Simulation summary

PET-OMat-S (machine-learned potential) run on TiCr5Ga2 in P-4m2, No. 115 finished: shear modulus (Hill average) = 86.28 GPa, Young's modulus (Hill average) = 217.5 GPa, elastic constant C11 = 284.1 GPa, elastic constant C12 = 60.58 GPa, elastic constant C13 = 98.12 GPa, elastic constant C33 = 283.5 GPa
PET-OMat-S (machine-learned potential) run on HfRuGe in Pnma, No. 62 finished: shear modulus (Hill average) = 65.86 GPa, Young's modulus (Hill average) = 175.4 GPa, energy relative to the P-62m structure = 39.93 meV/atom, Poisson's ratio (Hill average) = 0.332, longitudinal speed of sound in a polycrystal = 4.732 km/s, transverse speed of sound in a polycrystal = 2.374 km/s
PET-OMat-S (machine-learned potential) run on ZrPtNi3Pd in Cm, No. 8, 42% unlike-species pairs, Cm ordering finished: shear modulus (Hill average) = 79.69 GPa, Young's modulus (Hill average) = 209.6 GPa, highest zone-centre vibration of the computed cell = 365.0 cm⁻¹, energy relative to the R3m order = -4.611 meV/atom, Poisson's ratio (Hill average) = 0.315, longitudinal speed of sound in a polycrystal = 5.106 km/s
DFT-PBEsol run on KH in Fm-3m, No. 225 finished: shear modulus (Hill average) = 11.13 GPa, Young's modulus (Hill average) = 26.67 GPa, elastic constant C11 = 31.88 GPa, elastic constant C12 = 6.12 GPa, elastic constant C44 = 10.10 GPa
SevenNet-l3i5 (machine-learned potential) run on KTaO2 in R3m, No. 160 finished: shear modulus (Hill average) = 73.13 GPa, Young's modulus (Hill average) = 190.5 GPa, elastic constant C11 = 316.3 GPa, elastic constant C12 = 160.5 GPa, elastic constant C13 = 69.13 GPa, elastic constant C33 = 249.9 GPa
MACE-MPA-0 (machine-learned potential) run on La2CoLiC in P4/mmm, No. 123 finished: shear modulus (Hill average) = 28.89 GPa, Young's modulus (Hill average) = 76.16 GPa, elastic constant C11 = 121.7 GPa, elastic constant C12 = 30.33 GPa, elastic constant C13 = 32.64 GPa, elastic constant C33 = 212.1 GPa
DFT-PBEsol run on Zn2GaAl in C2/m finished: shear modulus (Hill average) = 18.88 GPa, Young's modulus (Hill average) = 52.44 GPa, Poisson's ratio (Hill average) = 0.389, longitudinal speed of sound in a polycrystal = 4.116 km/s, transverse speed of sound in a polycrystal = 1.756 km/s, elastic Debye temperature = 237.4 K
hybrid DFT (HSE06) run on Y4CGa2 in I4/mmm finished: shear modulus (Hill average) = 32.52 GPa, Young's modulus (Hill average) = 84.16 GPa, elastic constant C11 = 156.0 GPa, elastic constant C12 = 8.40 GPa, elastic constant C13 = 42.80 GPa, elastic constant C33 = 112.7 GPa
PET-OMat-S (machine-learned potential) run on NiTeO in P4/nmm, No. 129 (remark: doubtful: it relaxed to a cell whose proportions differ from the given one's by over 8%) finished: shear modulus (Hill average) = 25.24 GPa, Young's modulus (Hill average) = 65.96 GPa, elastic constant C11 = 160.6 GPa, elastic constant C12 = 103.7 GPa, elastic constant C13 = 28.12 GPa, elastic constant C33 = 39.09 GPa
MACE-MPA-0 (machine-learned potential) run on Ni7Ga3 in C2/m, No. 12 finished: shear modulus (Hill average) = 67.64 GPa, Young's modulus (Hill average) = 179.2 GPa, Poisson's ratio (Hill average) = 0.324, longitudinal speed of sound in a polycrystal = 5.425 km/s, transverse speed of sound in a polycrystal = 2.767 km/s, elastic Debye temperature = 407.1 K
PET-MAD-S 1.6 (machine-learned potential) run on Rb2KNF6 in Fm-3m, No. 225 finished: shear modulus (Hill average) = 19.04 GPa, Young's modulus (Hill average) = 49.77 GPa, elastic constant C11 = 91.54 GPa, elastic constant C12 = 18.66 GPa, elastic constant C44 = 11.95 GPa, Poisson's ratio (Hill average) = 0.307
PET-MAD-S 1.6 (machine-learned potential) run on YPt2Al in P6_3/mmc, No. 194 finished: shear modulus (Hill average) = 54.32 GPa, Young's modulus (Hill average) = 141.3 GPa, elastic constant C11 = 214.7 GPa, elastic constant C12 = 104.3 GPa, elastic constant C13 = 73.90 GPa, elastic constant C33 = 153.1 GPa
PET-MAD-S 1.6 (machine-learned potential) run on TiZnBi in I4/mmm, No. 139 finished: shear modulus (Hill average) = 44.29 GPa, Young's modulus (Hill average) = 111.4 GPa, elastic constant C11 = 123.5 GPa, elastic constant C12 = 57.27 GPa, elastic constant C13 = 44.47 GPa, elastic constant C33 = 151.6 GPa
MACE-MPA-0 (machine-learned potential) run on InBiS2 in C2/c finished: shear modulus (Hill average) = 21.41 GPa, Young's modulus (Hill average) = 57.48 GPa, Poisson's ratio (Hill average) = 0.343, longitudinal speed of sound in a polycrystal = 3.796 km/s, transverse speed of sound in a polycrystal = 1.857 km/s, elastic Debye temperature = 209.8 K
SevenNet-0 (machine-learned potential) run on Al2SnS in I-42d, No. 122 finished: shear modulus (Hill average) = 12.18 GPa, Young's modulus (Hill average) = 34.27 GPa, elastic constant C11 = 74.46 GPa, elastic constant C12 = 60.71 GPa, elastic constant C13 = 53.51 GPa, elastic constant C33 = 67.59 GPa
MACE-MPA-0 (machine-learned potential) run on TiFeGe in P6_3/mmc, No. 194 finished: shear modulus (Hill average) = 51.36 GPa, Young's modulus (Hill average) = 138.8 GPa, elastic constant C11 = 278.9 GPa, elastic constant C12 = 162.1 GPa, elastic constant C13 = 86.82 GPa, elastic constant C33 = 207.7 GPa
SevenNet-0 (machine-learned potential) run on alpha-CW2 in P-3m1, No. 164 finished: shear modulus (Hill average) = 56.17 GPa, Young's modulus (Hill average) = 158.8 GPa, elastic constant C11 = 363.5 GPa, elastic constant C12 = 243.0 GPa, elastic constant C13 = 289.5 GPa, elastic constant C33 = 432.6 GPa; vs measured: CW2 (phase not stated): Young's modulus 414 GPa (278 K)
PET-MAD-S 1.6 (machine-learned potential) run on BiNbO4 in Cmcm, No. 63 finished: shear modulus (Hill average) = 24.70 GPa, Young's modulus (Hill average) = 64.62 GPa, highest zone-centre vibration of the computed cell = 836.8 cm⁻¹, Poisson's ratio (Hill average) = 0.308, longitudinal speed of sound in a polycrystal = 3.931 km/s, transverse speed of sound in a polycrystal = 2.070 km/s
PET-OMat-S (machine-learned potential) run on NiCo4Ga3 in P4/mmm, No. 123 finished: shear modulus (Hill average) = 60.75 GPa, Young's modulus (Hill average) = 163.1 GPa, elastic constant C11 = 199.6 GPa, elastic constant C12 = 162.8 GPa, elastic constant C13 = 152.5 GPa, elastic constant C33 = 216.6 GPa
MACE-MPA-0 (machine-learned potential) run on Hf4NiPd7Al4 in P-43m finished: shear modulus (Hill average) = 5.57 GPa, Young's modulus (Hill average) = 16.51 GPa, elastic constant C11 = 148.3 GPa, elastic constant C12 = 144.1 GPa, elastic constant C44 = 10.44 GPa, Poisson's ratio (Hill average) = 0.481
PET-OMAD-S (machine-learned potential) run on Hg3Bi3Te5Se in Cm, No. 8 (remark: doubtful: the cells may differ in a second way, such as a distortion that only some of them made, so their differences needn't come from the stated change) finished: shear modulus (Hill average) = 10.76 GPa, Young's modulus (Hill average) = 29.89 GPa
PET-OMat-S (machine-learned potential) run on Fe5CoMn6 in Immm finished: shear modulus (Hill average) = 101.7 GPa, Young's modulus (Hill average) = 247.1 GPa, Poisson's ratio (Hill average) = 0.214, longitudinal speed of sound in a polycrystal = 5.779 km/s, transverse speed of sound in a polycrystal = 3.484 km/s, elastic Debye temperature = 515.3 K
PET-OMat-S (machine-learned potential) run on WNi3 in P63/mmc finished: shear modulus (Hill average) = 89.09 GPa, Young's modulus (Hill average) = 238.1 GPa, elastic constant C11 = 388.0 GPa, elastic constant C12 = 210.2 GPa, elastic constant C13 = 148.2 GPa, elastic constant C33 = 396.5 GPa
rigid-ion Morse (force field) run on Ca2ZrTiO6 in P4/mmm, No. 123 finished: shear modulus (Hill average) = 101.4 GPa, Young's modulus (Hill average) = 256.2 GPa, elastic constant C11 = 372.3 GPa, elastic constant C12 = 80.07 GPa, elastic constant C13 = 87.51 GPa, elastic constant C33 = 370.3 GPa